Calculated properties

With r2SCAN, we obtain for Si at a substitutional site in Ta (Im-3m, No. 229) a net Bader charge of silicon of -1.13 e, a μ(Si) of 0.0 μB, a V_rel of -4.8 Å^3 and a shortest Si-Ta interatomic distance of 2.85 Å.
With HSE06, we obtain for GaK (Pnma, No. 62) (r²SCAN geometry, b < c < a setting) (remark: this method found a gap on its coarse mesh, which may be false) a Sharvin conductance per unit area through the (111) plane of 0.213 ×10¹⁵ S/m².
Calculations on MoF6 adsorbed on AlN(0001) with NH2 on 3/4 of the top Al atoms and NH3 on the remaining 1/4 (associative (non-dissociative) adsorption at 1.00 nm⁻²) with rev-vdW-DF2//r2SCAN+rVV10 (remark: not checked against measurements; the gap nearly closes, so it's sensitive to the cell and method; the slab has an unscreened polarization field) yield a binding energy to the surface (negative if bound) of -0.48 eV.
Calculations on the band of the scissor of NH2 bonded to two Mo (one mode per cell) at the reacting site after the step NH3 → NH2* + H* (NH3 dissociates at a bond to H) on adsorbate-free Mo(110) (cell area 1.1 nm²) with r2SCAN+rVV10 (remark: not checked against measurements; the product may have lower forms) yield an IR intensity per cell with the field normal to the surface of 28 km/mol.
Calculations on a Cl atom (bonded to In; accepting an H bond from O; one of 2 alike) of intact adsorbed InCl3 on InGaZnO4 (amorphous, 6.9 surface OH per nm²) (at a coverage of 0.86/nm²) with r2SCAN ΔSCF on r2SCAN+rVV10 geometries (remark: its lab check passed, but had no case like this; one small patch, and a learned potential made the glass; the surface is metastable, as it has a lower form; partly dissociated, with a bond stretched by over 18%; a bond of the surface opens) yield a Cl 2p3/2 BE (vs. E_vac of the adsorbate-free surface, one-point calibration to experiment) of 203.61 eV.
Calculations on F⁻ coordination to aqueous [YF3(H2O)4] forming [YF4(H2O)3]⁻ with loss of H2O with DLPNO-CCSD(T)/CBS//B3LYP-D4 plus ωB97M-V/SMD solvation with no outer waters (remark: the same calculation in ωB97M-V/SMD missed its lab check; the method's mean absolute error on like measurements is 9.5 log units) yield a log10 of the association constant at 25 °C of 11.8.
Calculations on La-substituted rutile TiO2 (12-f.u. supercell, 2 La_Ti, 1 oxygen vacancy) (minimum-energy configuration among those examined, symmetry P1, at zero applied stress) with r2SCAN+rVV10 (remark: not checked against measurements; the rutile cell is probably only metastable; the rutile cell is partly reconstructed; the rutile cell can't hold a distortion that may lower it) yield an ECoN(La) of 6.7, a maximum displacement d_max of La from its ideal site of 0.87 Å and a maximum displacement d_max of O from its ideal site of 1.04 Å.
With transition-state theory with Eckart tunneling on PW6B95-D3(BJ)//ωB97X-D3(BJ), we obtain for the gas-phase silylation SiHCl3 + SiHCl3 → Si2Cl6 + H2 (remark: not checked against measurements) a log₁₀ of the second-order rate constant (cm³ molecule⁻¹ s⁻¹) in the infinite-pressure limit at 100 °C of -53.8, a log₁₀ of the second-order rate constant (cm³ molecule⁻¹ s⁻¹) in the infinite-pressure limit at 200 °C of -45.7, a log₁₀ of the second-order rate constant (cm³ molecule⁻¹ s⁻¹) in the infinite-pressure limit at 300 °C of -40.3 and a log₁₀ of the second-order rate constant (cm³ molecule⁻¹ s⁻¹) in the infinite-pressure limit at 400 °C of -36.5.
With ωB97M-V//ωB97X-D3(BJ), we obtain for the gas-phase dissociative ionization e⁻ + Rh(hfac)(cod) → Rh(hfac)⁺ + cod + 2 e⁻ (cod: 1,5-cyclooctadiene, hfac: hexafluoroacetylacetonato) (remark: not checked against measurements) a minimum energy thermochemically required for the reaction at 0 K of 11.74 eV.
With rev-vdW-DF2, we obtain for an ordered monolayer of the carboxylic acid C7H6O2 (R-COOH → RCOO* + H*, R = phenyl, H* on a surface anion) on pristine anatase TiO2(101) (2-molecule cell, 5.17 molecules/nm²) (remark: not checked against measurements; protons moved, so the layer isn't quite the equation's product) a monolayer formation energy per molecule from the uncoated substrate and the vapor (negative values favorable) of -1.33 eV and an area-normalized reaction energy with respect to the uncoated substrate and the vapor (negative values favorable) of -6.9 eV/nm².
Calculations on wurtzite AlN co-doped with Mg (16.7% of cation sites) and Ta (8.33% of cation sites) ((0001) growth plane, +1% biaxial strain, disorder represented by a single quasi-random Al36Mg8Ta4N48 supercell) with r2SCAN+rVV10 yield an ECN of N of 3.9 and an average first-shell bond length of N of 1.925 Å.
Calculations on Al(C2H5)Cl on Al/Ir-terminated IrAl(110) with rev-vdW-DF2 yield an Al-Cl bond length of the adsorbed species of 2.29 Å.
Calculations on an isolated neutral Ba–Lu atom pair (spin-polarized (unrestricted), lowest state found) with scalar-relativistic r2SCAN (remark: spin-contaminated, so the true ground state's may differ) yield a number of unpaired electrons (nα − nβ) at r = 0.5 Å of 1 and a number of unpaired electrons (nα − nβ) at r = 0.6 Å of 1.
Calculations on AlI3 on Al/Rh-terminated RhAl(110) with RPBE//rev-vdW-DF2 (remark: the same calculation in rev-vdW-DF2 missed its lab check on binding energies; some starts fell apart, so it may be short-lived) yield a harmonic Gibbs free energy of adsorption at 10 Pa and 200 °C of -0.25 eV, a harmonic Gibbs free energy of adsorption at 10 Pa and 300 °C of 0.02 eV and a harmonic Gibbs free energy of adsorption at 10 Pa and 400 °C of 0.28 eV.
With r2SCAN+rVV10, we obtain for HfCl4 adsorbed on a full inhibitor layer of benzotriazole (bound by benzotriazole → C6H5N3*; 1.9 per nm²), less one molecule per cell, on bare Ru(0001) (1.57 nm² cell) (remark: not checked against measurements) an E_ads of the molecule (negative = bound) of -3.10 eV.
With r2SCAN + SOC + Boltzmann transport with a constant mean free path, we obtain for FeB-type PtY (Pnma, No. 62) (r²SCAN geometry, b < c < a setting) (remark: not checked against measurements) an orbital MR (B ⊥ I, Bλ = 100 T nm, three-axis average) of 1.8 %, an orbital MR (B ⊥ I, Bλ = 1000 T nm, three-axis average) of 59 %, a longitudinal orbital MR (three-axis average, field × mean free path = 100 T nm) of 0.72 % and a longitudinal orbital MR (three-axis average, field × mean free path = 1000 T nm) of 14 %.